First-principles data

| Compound | Space group | Case | Theory | Remark | Result | lab value |
|---|---|---|---|---|---|---|
| CdZnSnSe₄ | I4̄, no. 82 | - | r²SCAN | - | mean atomic volume 27.5 Å3/atom | - |
| Ca₂PtSe | P4/mmm, no. 123 | in the unit cell of Ba₂PtSe | PBEsol | - | theoretical minimum direct energy gap 0.864 eV | - |
| MgInAlO₄ | R3m, no. 160 | - | AM05 | - | direction-averaged hole mass mh (harmonic mean) 2.538 m0 | - |
| AgNi₄Sn | F4̄3m, no. 216 | in the unit cell of AgCu₄Sn | PBEsol | - | theoretical band gap Eg 0.00 eV | - |
| MgTi2Sn | P4/mmm | on the lattice of MgSc2Sn | vdW-DF-C09 | doubtful | magnetic moment per atom 0.00 μB per atom | - |
| Sc₂YN₃ | Pmmn, no. 59 | - | HSE06 | - | theoretical minimum direct energy gap 0.926 eV; direction-averaged hole mass mh (harmonic mean) 0.351 m0 | - |
| Cr3Si-type Ti₃Pt | - | - | PET-OMat-S (machine-learned potential) | - | formation energy per atom -0.66 eV/atom | - |
| ZnAlBO₄ | I4̄, no. 82 | - | OFR2 | - | mean atomic volume 10.2 Å3/atom | - |
| L12 AuNi₃ | - | - | HISS | - | magnetic moment per atom 0.64 μB per atom | Ni0.75Au0.25 (alloy, Fm-3m): saturation moment per atom 0.32 μB (quenched solid solution, from saturation magnetisation extrapolated to 0 K) |
| MnZnGe | I4/mmm, no. 139 | - | PBEsol | - | mean atomic volume 14.2 Å3/atom | - |
| IrPd5As | P4/mmm | - | SevenNet-0 (machine-learned potential) | - | Voigt–Reuss–Hill shear modulus 47.74 GPa; Young's modulus (Voigt–Reuss–Hill average) 132.2 GPa; elastic stiffness constant C11 233.7 GPa; elastic stiffness constant C12 177.6 GPa; elastic stiffness constant C13 167.3 GPa; elastic stiffness constant C33 221.4 GPa | - |
| WPt₃ | P4/mmm, no. 123 | - | LDA | - | formation energy per atom -0.27 eV/atom | - |
| NaAgO | Cmme, no. 67 | - | MACE-MPA-0 (machine-learned potential) | - | formation energy per atom -0.86 eV/atom | - |
| Zr₃ScAg₄ | I4mm, no. 107 | - | MACE-MPA-0 (machine-learned potential) | - | mean atomic volume 20.1 Å3/atom | - |
| β-Ga2O3 | C2/m | -1% uniaxial strain along [010] | PBE0 | - | theoretical minimum direct energy gap 4.961 eV | unstrained Ga2O3 (β, C2/m): smallest direct gap 4.9 eV (ARPES) |
| NbVPd2 | P4/mmm | - | PBEsol | doubtful | ⟨vF⟩ 3.996 10⁵ m/s | - |
| CaSO₂ | Aea2, no. 41 | - | HSE06 | doubtful: the cell and its end members may not have kept one structure | formation energy referenced to the Aea2 phases of CaO₃ and CaS₃ -572.2 meV/atom | - |
| CdZn₅Se₆ | P4̄m2, no. 115 | - | PBEsol | without LO-TO splitting | highest Γ-point phonon frequency 237 cm^-1 | - |
| HfCo₂Si₂ | I4/mmm, no. 139 | - | LDA | - | DOS within ~0.2 eV of EF 0.525 states/eV per atom | - |
| Mg2Pd3Ga | P-3m1 | - | PET-OMAD-S (machine-learned potential) | without LO-TO splitting | highest Γ-point phonon frequency 297 cm^-1 | - |
| 2H-WSe2 | P63/mmc | +1.5% shear strain between [11-20] and [0001] | r2SCAN+D3(BJ) | - | energy relative to the unstrained structure 0.246 meV/atom; σ_shear 0.255 GPa | - |
| CrAl₂ | P6/mmm, no. 191 | - | PBEsol | - | mean atomic volume 13.5 Å3/atom | - |
| cadmium silicon phosphide chalcopyrite | - | - | HSE06 | - | theoretical band gap Eg 2.01 eV | band gap 2.2 eV (chalcopyrite, 0 K) |
| Al₅N₄Sb | R3m, no. 160 | - | TASK | - | DOS within ~0.2 eV of EF 0.075 states/eV per atom | - |
| In2Al2As3Sb | R3m | +3% uniaxial strain along [1-100], other dimensions held | r²SCAN | without LO-TO splitting | highest Γ-point phonon frequency 353 cm^-1 | - |
| NbWSi | Fmmm | on the lattice of HfWSi | LDA | - | DOS within ~0.2 eV of EF 0.857 states/eV per atom | - |
| V₄GaPb | P4/mmm, no. 123 | - | SevenNet-l3i5 (machine-learned potential) | - | Voigt–Reuss–Hill shear modulus 47.25 GPa; Young's modulus (Voigt–Reuss–Hill average) 129.2 GPa; elastic stiffness constant C11 213.2 GPa; elastic stiffness constant C12 142.9 GPa; elastic stiffness constant C13 126.7 GPa; elastic stiffness constant C33 235.7 GPa | - |
| Ag₂Ga₂SeSTe₂ | C2, no. 5 | -0.5% (001) biaxial strain | HSE06 | - | longest Se–neighbour distance in the first coordination sphere 2.753 Å; strain along the (001) plane normal 0.506 % | - |
| CrFe₂ScN | P4/mmm, no. 123 | - | PBEsol | - | magnetic moment per atom 0.29 μB per atom | - |
| InGa₂PSb₂ | P3m1, no. 156 | - | r²SCAN | - | mean atomic volume 27.9 Å3/atom | - |
| SrLa | P4/nmm, no. 129 | in the unit cell of CaLa | mBEEF | - | DOS within ~0.2 eV of EF 1.006 states/eV per atom | - |
| MnAgZnIn | P4mm, no. 99 | under uniaxial strain of -2.25% in the [110] direction, other dimensions fixed | AM05 | - | theoretical band gap Eg 0.00 eV | - |